Simulation summary

formula & case & functional & remark & result \\
\hline
the reaction Hf(CH3O)(CH3)* → Hf(CH3O)* + CH3* on Hf/N-terminated HfN(100) & - & harmonic transition-state theory on optB88-vdW//rev-vdW-DF2 & the same calculation in rev-vdW-DF2 missed its lab check on barriers & decadic logarithm of the forward rate coefficient in s⁻¹ at 200 °C -2.3; decadic logarithm of the forward rate coefficient in s⁻¹ at 300 °C 0.3; decadic logarithm of the forward rate coefficient in s⁻¹ at 400 °C 2.2; log10 k_b (s⁻¹ per site, unit coverages) at 300 °C 7.7 \\
HCHO* dissociation to CH2* + O* on Cl/Rh(111) with 6.0 Cl atoms/nm² & supercell area of 1.01 nm² & harmonic transition-state theory on RPBE//rev-vdW-DF2 & - & decadic logarithm of the forward rate coefficient in s⁻¹ at 200 °C -3.4; decadic logarithm of the forward rate coefficient in s⁻¹ at 300 °C -0.8; decadic logarithm of the forward rate coefficient in s⁻¹ at 400 °C 1.1; log10 k_b (s⁻¹ per site, unit coverages) at 300 °C 3.3; log10 of the reactive sticking coefficient at 300 °C, neglecting site blocking by the layer -17.7 \\
reaction CH* → C* + H* on Si-terminated tetragonal WSi2(112) precovered with 4.8 F per nm² & supercell area of 1.24 nm² & harmonic transition-state theory on optB88-vdW//rev-vdW-DF2 & the same calculation in rev-vdW-DF2 missed its lab check on clean surfaces' barriers; the surface itself rearranges & decadic logarithm of the forward rate coefficient in s⁻¹ at 200 °C -4.8; decadic logarithm of the forward rate coefficient in s⁻¹ at 300 °C -1.6; decadic logarithm of the forward rate coefficient in s⁻¹ at 400 °C 0.7; log10 k_b (s⁻¹ per site, unit coverages) at 300 °C 7.5 \\
adsorbed Mo(C6H6)2 splitting into adsorbed Mo(C6H6) and C6H6 on tetragonal MoSi2(110) with Mo/Si termination & - & harmonic transition-state theory on rev-vdW-DF2 & this method missed its lab check on barriers; DFT didn't follow the whole path & decadic logarithm of the forward rate coefficient in s⁻¹ at 200 °C 0.1; decadic logarithm of the forward rate coefficient in s⁻¹ at 300 °C 2.2; decadic logarithm of the forward rate coefficient in s⁻¹ at 400 °C 3.8; log10 k_b (s⁻¹ per site, unit coverages) at 300 °C -15.4; reactive sticking coefficient at 300 °C (log10) -6.4 \\